Simulation summary

rev-vdW-DF2 predicts that a 3-layer stack of WSe2 in AbA CaC AbA stacking (sites lettered from the bottom, anions in capitals, in an applied vertical field D/ε0, positive upward, atoms held fixed) (remark: not checked against measurements) has an out-of-plane electronic polarizability per area over ε0 (slope of the potential step against the field) of 17.01 Å.